Calculations on O6TeTl2 (P212121) with r²SCAN+rVV10 yield a shear modulus of elasticity of 38 GPa and a modulus of elasticity of 103 GPa.